Task: estimate the r²SCAN+rVV10//rev-vdW-DF2 result for the reaction Mo(CH₂CHCH₂)* + O* → Mo(CH₂CCH₂)* + OH* on the Mo(321) surface (remark: the same calculation in rev-vdW-DF2 missed its lab check).
Answer: barrier height from the separately adsorbed reactants 1.71 eV

Task: estimate the optB88-vdW//rev-vdW-DF2 result for the reaction CHCHCH(O)CHCCC* + O* → CCHCH(O)CHCCC* + OH* on Ru(10-11) (remark: the same calculation in rev-vdW-DF2 missed its lab check; a much lower path may exist).
Answer: barrier height from the separately adsorbed reactants 1.54 eV

Task: estimate the r²SCAN+rVV10//rev-vdW-DF2 result for the conversion of adsorbed Rh(acac)3 and adsorbed atomic oxygen into adsorbed Rh(CH₃C(O)CHC(CH₂)O)(acac)2 and adsorbed OH on Rh(111) (acac: acetylacetonate) (remark: the same calculation in rev-vdW-DF2 missed its lab check; the barrier may be too low, as DFT didn't follow the whole path; the slab's lower magnetic state isn't used).
Answer: barrier height from the separately adsorbed reactants 1.04 eV

Task: estimate the rev-vdW-DF2 result for the surface reaction Zn(C₂H₅)(ads) + H(ads) → Zn(ads) + C₂H₆(ads) on Ir(111) (remark: this method missed its lab check).
Answer: barrier height from the separately adsorbed reactants 1.02 eV